{"formula": "intermetallic NbAgCo3Ni", "sg": "R3m, No. 160", "case": "(0001) plane strained biaxially by +0.75%", "xc": "CHGNet 0.3.0 (machine-learned potential)", "remark": "without LO-TO splitting", "top zone-centre optical mode [cm^-1]": 268}
{"formula": "VWMo2Si8", "sg": "P4/mmm", "xc": "HSE06", "remark": "without LO-TO splitting", "top zone-centre optical mode [cm^-1]": 453}
{"formula": "CdSb2", "sg": "I4122", "xc": "HSE12s", "remark": "without LO-TO splitting", "top zone-centre optical mode [cm^-1]": 184}
{"formula": "Sr2Li2CoO2S2", "sg": "I4/mmm, No. 139", "xc": "PBEsol", "remark": "without LO-TO splitting", "top zone-centre optical mode [cm^-1]": 568}
{"formula": "cesium thallium iodide (CsTl2I3)", "sg": "P-3m1, No. 164", "case": "cell parameters taken from CsK2I3", "xc": "PET-OMAD-S (machine-learned potential)", "remark": "without LO-TO splitting", "top zone-centre optical mode [cm^-1]": 75}
{"formula": "Li3Tl", "sg": "Fm-3m", "case": "+1% biaxial strain in the (111) plane", "xc": "HSE06", "remark": "without LO-TO splitting", "top zone-centre optical mode [cm^-1]": 345}
{"formula": "zinc hafnium oxide (Zn2HfO4)", "sg": "Imma, No. 74", "xc": "r2SCAN", "remark": "without LO-TO splitting", "top zone-centre optical mode [cm^-1]": 680}
{"formula": "Mg5PdAl", "sg": "P4/mmm", "xc": "HSE06", "remark": "without LO-TO splitting", "top zone-centre optical mode [cm^-1]": 275}